First-principles data

| Formula | Space group | Case | Method | Remark | Result |
|---|---|---|---|---|---|
| Sb4Se3Te3 | Cm | sheet, 1 layer | LDA | - | computed minimum direct band gap 0.892 eV |
| BiSbTe3 | - | sheet | PBEsol+D3 | - | conduction band minimum below the vacuum level 4.3 eV |
| orthorhombic PtSi | Pnma | (110) surface, 7.6 Å film | PBEsol | - | γ_surf 1.7 J/m² |
| AgAuSc | P4/mmm | (110) surface, 9.9 Å film | HSE06 | - | WF 4.1 eV |
| MnFe2Ga | Fm-3m | (110) surface, 4.0 Å film | PBEsol+SOC | not the ground state; doubtful: the run may have ended in a false, metastable or unconverged electronic or spin state | net magnetization 0.8 Bohr magnetons per atom |
| Pt₁₂WMg₃ | P4/mmm | - | HSE06 | - | N(E) within ~0.4 eV of EF 0.526 states/eV per atom |
| Mg2Cd2PdPtCu6 | R3m | - | BEEF-vdW | - | computed band gap Eg 0.0 eV |
| AuCaAs | P31m | Ge at the As position (next to 3 Au and 6 Ca), 1 in 9 | PET-MAD-S 1.6 (machine-learned potential) | - | energy of substitution 0.9 eV |
| SnReMo₂S₈ | Cm | vanadium at the Mo position, 1 in 4 | r2SCAN+rVV10 | - | lattice constant a 6.664 Å; cell parameter along the b axis 24.18 Å; c 3.232 Å; mean dopant-site bond length (CN = 6) 2.384 Å; change in average atomic volume -0.731 % |
| Sn₄GeSi₇ | Cm | neutral Si vacancy defect (site 2 of 7), 36-atom cell, from the pure elements | MS-B86bl | doubtful: it includes the strain energy of another functional's geometry | formation energy E_f 1.3 eV |
| Mo₅Se₉Te | Cm | - | MACE-MPA-0+D3(BJ) (machine-learned potential) | - | E_form -0.7 eV per atom |
| Sc₄Y₃N₇ | Immm | S at the N position (site 3 of 4), 1 in 14 | SOGGA11 | - | computed largest Eg near the Fermi energy 0.360 eV; computed energy separation between the highest filled and lowest empty states 0.000 eV |
| ZnNiTi₄ | P4/mmm | (110) surface, 8.4 Å film | r2SCAN+rVV10 | doubtful: the cells may be in different spin or electronic states, so their differences needn't come from the stated change | spin polarisation near the Fermi level 10.59 % |
| Rh₂MnTi | P4/mmm | Ni at the Mn position, 1 in 8 | PBEsol | - | energy of substitution 0.3 eV |
| AuCuSeS3 | P21/m | - | HSE06 | - | volume per atom 21 Å³ per atom |
| orthorhombic lanthanum titanium trioxide | Pnma | Pt at the Ti position, 1 in 8 | PBEsol | - | N(E) within ~0.4 eV of EF 0.445 states/eV per atom |
| ScAgSe2 | P212121 | (001) surface, 6.5 Å film | vdW-DF-cx | - | E_vac − E_VBM 6.1 eV |
| TlCaSbCl₆ | P312 | (112̄0) surface, 3.5 Å film | mBEEF | - | computed minimum direct band gap 2.732 eV |
| CuAg | R3̄m | Cd at the Cu position, 1 in 16 | PET-OMat-S (machine-learned potential) | - | energy of substitution -0.3 eV |
| ZrCu₂Na₂S₄ | C2/m | (001) surface, 6.5 Å film | HSE06 | - | E_vac − E_VBM 3.2 eV |
| Zr3Sc3Sn2 | Fmmm | - | r2SCAN | - | transverse sound velocity vt of the polycrystalline aggregate 2.602 km s⁻¹; ΘD (elastic) 306.8 K |
| Ga₂Cu₃Au₆ | P1̄ | - | r2SCAN | - | computed band gap Eg 0.0 eV |
| AuRhMn₂Sb₂ | P4̄m2 | - | LDA | - | net magnetization 1.3 Bohr magnetons per atom |
| DyCuOSe | P4/nmm | (101) surface, 3.5 Å film | PBEsol | not the ground state | mean distance to the closest neighbouring atom 2.202 Å; separation of the film's two opposite outermost atomic planes 2.559 Å; shortest interatomic distance d_min 2.115 Å |